First-principles data

intermetallic MgZrIrIn (F4̄3m, No. 216) (-3% uniaxial strain along [110]) was studied in HISS, where its calculated smallest direct gap equals 1.938 eV.

cadmium actinium oxide (CdAc₂O₄) (I4/mmm, No. 139) was studied in PBEsol, where its mean electron effective mass equals 0.52 electron masses.

BaRhAsO6 (P312) was studied in SOGGA (remark: without LO-TO splitting), where its highest zone-center phonon frequency equals 682 cm⁻¹.

Within HSE12s+SOC, cubic perovskite BaMoO₃ (-2% uniaxial strain along [111]) is found to have a calculated band gap of 0.0 eV.